When ordered Hf2.5Zr0.5Co in Cm, monoclinic is calculated with OFR2 (remark: doubtful: it includes the strain energy of another functional's geometry), the excess enthalpy over a mechanical mixture of Cmcm Zr3Co and Cmcm Hf3Co is 2.539 meV per atom.